First-principles data

Crystal	Symmetry	Case	Theory	Remark	Result
HNMe2 adsorbed on bare AlN(10-10)	-	coverage 1.08 per nm², intact	HSE06-D3//r2SCAN+rVV10	not checked against measurements	binding energy to the surface (negative if bound) -2.33 eV
a-TiO$_2$ with a surface OH coverage of 4.1 per nm²	-	reaction O-[C4H12NSi]* + Ti(NMe2)4 → O-Ti(NMe2)3* + [C4H12NSi]NMe2* (Ti(NMe2)4 = tetrakis(dimethylamido)titanium) at a full inhibitor layer of bis(dimethylamino)dimethylsilane (bound by SiMe2(NMe2)2 + H* → SiC4H12N* + C2H7N; 2.0 per nm²), less one molecule per cell,, 1.46 nm² periodic slab model	r2SCAN+rVV10	not checked against measurements; from a constrained structure, not a true saddle; one patch of a glass that a learned potential made; the true top may be higher	transition-state energy relative to the separated reactants 0.31 eV; activation barrier relative to the adsorbed state 1.92 eV
α-cristobalite SiO$_2$(101) surface with 4.9 single silanols/nm²	-	etch step (*O)3Si(SH) + HF(g) + H2O(g) → (*O)2SiF(SH) + *OH + H2O(g) (HF breaking the Si-O back bond, with H2O as the proton's relay), lateral cell size: 1.63 nm²	r2SCAN+rVV10	not checked against measurements	E$_{coads}$ (both molecules before reaction, negative when bound) -1.41 eV; overall reaction energy (isolated reactants to isolated products) 0.41 eV; energy of the separated products relative to the separated reactants for the best site found -0.49 eV; adsorbed product complex energy with respect to the isolated reactants -0.14 eV
S on the Ni sublattice at the Σ9 (221)[1$\bar{1}$0] symmetric tilt GB of CsCl-ordered NiAl	-	0.74 nm² per solute atom	RPBE	not checked against measurements; the cut leaves faces that lie above the crystal's plain ones	free-surface minus interface segregation energy per solute atom (Rice-Wang, negative = embrittling), with the most stable site on either fracture surface -3.00 eV
3C-silicon carbide	-	substitutional rhenium impurity at the carbon site (Re$_\text{C}$)	r²SCAN	-	Bader charge of the Re atom in charge state +3 -0.82 e; Bader charge of the Re atom in charge state +2 -1.06 e; Bader charge of the Re atom in charge state +1 -1.27 e; Bader charge of the Re atom in charge state 0 -1.57 e
gas-phase ion-pair formation e⁻ + GaCl2(NHtBu) → GaCl2⁻ + NHtBu⁺ (rearranged) + e⁻	-	-	B2GP-PLYP-D3(BJ)//ωB97X-D3(BJ)	not checked against measurements	thermodynamic energy threshold E$_{thr}$ at 0 K 5.43 eV
second transition state in the aqueous cleavage of the Si-O bond of Si(OCH3)2(CH2CH2CH3)-OCH3 by acid hydrolysis with H3O⁺	-	3 further explicit waters, etchant at 1 mol/L, associative path; at this point: Si-O breaks and H transfer	B3LYP-D4/C-PCM	-	Si–O(leaving group) distance 2.221 Å; imaginary frequency magnitude 40 cm^-1
HF(a) + O(a) → OH(a) + F(a) on Ir(211)	-	-	harmonic transition-state theory on r2SCAN+rVV10//rev-vdW-DF2	the same calculation in rev-vdW-DF2 missed its lab check on barriers	base-10 logarithm of the per-site forward rate constant in s⁻¹ at 200 °C and unit coverages 11.4; base-10 logarithm of the per-site forward rate constant in s⁻¹ at 300 °C and unit coverages 11.3; base-10 logarithm of the per-site forward rate constant in s⁻¹ at 400 °C and unit coverages 11.2; 300 °C reverse rate constant per site at unit coverages, log10(k/s⁻¹) 6.5
tantalum nitride	P$\bar{6}$m2	Mo impurity, rich limits from the elemental reference phases or the onset of spontaneous vacancy formation, neglecting secondary compound phases	RPBE on r2SCAN geometries	not checked against measurements; a lower, disordered structure isn't counted; this route is in doubt	Q$_{int}$ (equilibrium, Ta-rich, from the most stable site) 13.51 eV; Q$_{int}$ (equilibrium, N-rich, from the most stable site) 15.40 eV
adsorbed SiI$_3$N(CH$_3$)$_2$ on Si-terminated C54-TiSi$_2$(111)	-	-	optB88-vdW//rev-vdW-DF2	the same calculation in rev-vdW-DF2 missed its lab check	ΔE$_{ads}$ (negative for stable adsorption) -1.01 eV; formation energy with gas-phase CH$_4$, NH$_3$, SiH$_4$, HI and H$_2$ molecules as reference -1.77 eV
amorphous Ga2O3	-	Ga atom (bonded to 4 O at 1.82 to 1.97 Å), defect-free, quenched sample 2	r2SCAN with semicore states	such values missed their lab check; a learned potential made the glass	⁷¹Ga quadrupole coupling constant (C_Q) 25.8 MHz
decomposition of adsorbed CH$_3$NCH to adsorbed CH$_3$N and adsorbed CH on the W(110) surface	-	-	rev-vdW-DF2	-	C-N separation at the saddle point for the dissociating bond 2.00 Å; rigid-slab imaginary frequency at the first-order saddle point, given as a positive number 444 cm^-1; net Bader charge on the adsorbate in the activated complex -1.39 e; ZPE(TS) − ZPE(reactant state) -0.07 eV